{"compound": "CsLiHgS2", "space_group": "#119", "system": "constrained to the CsLiHgSe2 lattice", "method": "HSE06 hybrid DFT", "average nearest-neighbor distance [Å]": 2.868, "average S-site bond length (4 nearest neighbors) [Å]": 2.611}
{"compound": "InAl3SbAs3", "space_group": "#6", "system": "constrained to the InGa3SbAs3 lattice", "method": "r2SCAN meta-GGA", "average nearest-neighbor distance [Å]": 2.498, "average Al-site bond length (4 nearest neighbors) [Å]": 2.527}
{"compound": "ScInN2", "space_group": "R3m", "system": "-1.5% biaxial strain in the (0001) plane, other dimensions held", "method": "r2SCAN meta-GGA", "average nearest-neighbor distance [Å]": 2.099, "shortest In–neighbor distance in the first coordination shell [Å]": 2.142, "maximum first-shell In–neighbour separation r_max [Å]": 2.158}
{"compound": "GaAlB2P4", "space_group": "#38", "system": "constrained to the GaAlB2As4 lattice", "method": "r2SCAN meta-GGA", "average nearest-neighbor distance [Å]": 2.218, "average P-site bond length (4 nearest neighbors) [Å]": 2.279}
{"compound": "Sm6IrO12", "space_group": "#148", "system": "constrained to the La6IrO12 lattice", "method": "DFT (PBEsol)", "average nearest-neighbor distance [Å]": 2.174, "average Sm-site bond length (7 nearest neighbors) [Å]": 2.471}
{"compound": "LaIn2BiTe4", "space_group": "P2/m", "system": "+3.6% biaxial strain in the (001) plane, other dimensions held", "method": "r2SCAN meta-GGA", "average nearest-neighbor distance [Å]": 3.309, "shortest Te–neighbor distance in the first coordination shell [Å]": 3.240, "maximum first-shell Te–neighbour separation r_max [Å]": 3.524}
{"compound": "zincblende MgSe", "system": "-2.25% equibiaxial strain in (110), other strain components zero", "method": "r2SCAN meta-GGA", "average nearest-neighbor distance [Å]": 2.530, "shortest Se–neighbor distance in the first coordination shell [Å]": 2.530, "maximum first-shell Se–neighbour separation r_max [Å]": 2.537}
{"compound": "NbSiP", "space_group": "#129", "system": "+4.5% [001]/[110] shear strain", "method": "r2SCAN meta-GGA", "average nearest-neighbor distance [Å]": 2.549, "shortest P–neighbor distance in the first coordination shell [Å]": 2.613, "maximum first-shell P–neighbour separation r_max [Å]": 3.168}
{"compound": "MgCrO4", "space_group": "#14", "system": "constrained to the MgMoO4 lattice", "method": "HSE06 hybrid DFT", "average nearest-neighbor distance [Å]": 1.701, "average Cr-site bond length (4 nearest neighbors) [Å]": 1.635}
{"compound": "Rb2CaThO4", "space_group": "#10", "system": "+3.6% equibiaxial strain in (010), other strain components zero", "method": "r2SCAN meta-GGA", "average nearest-neighbor distance [Å]": 2.529, "shortest Th–neighbor distance in the first coordination shell [Å]": 2.307, "maximum first-shell Th–neighbour separation r_max [Å]": 2.398}
{"compound": "In3P2As", "space_group": "#164", "system": "+1% uniaxial deformation along [0001], cell otherwise fixed", "method": "r2SCAN meta-GGA", "average nearest-neighbor distance [Å]": 2.765, "shortest P–neighbor distance in the first coordination shell [Å]": 2.741, "maximum first-shell P–neighbour separation r_max [Å]": 2.774}
{"compound": "Ni6GeAs", "space_group": "#123", "system": "constrained to the Ni6SnAs lattice", "method": "r2SCAN meta-GGA", "average nearest-neighbor distance [Å]": 2.555, "average Ge-site bond length (12 nearest neighbors) [Å]": 2.556}